Computed values

Crystal, Symmetry, Theory, Result
Fe-Ir compound FeIr5, "Amm2, No. 38", r2SCAN, mean Bader charge (Fe) 0.80 e; mean Bader charge (Ir) -0.16 e
lithium aluminum sulfate, "C2/m, No. 12", r2SCAN, electron density of states mass 0.60 m_e; effective density of conduction states at 300 K 1.2e+19 per cm³; distance to the next conduction band 1.43 eV; hole mass 2.1 m_e; hole density of states mass 2.4 m_e; effective density of valence states at 300 K 9.4e+19 per cm³